Calculations on an In atom (bonded to 6 O at 2.10 to 2.65 Å) in amorphous InGaZnO$_{4}$ with a low mass density of 4.75 g cm⁻³ (quenched sample no. 2, free of defects) with HSE06 on r²SCAN geometries (remark: such values missed their lab check, which had only other elements; a learned potential made the glass) yield a ¹¹⁵In quadrupolar coupling constant C_Q of 317 MHz.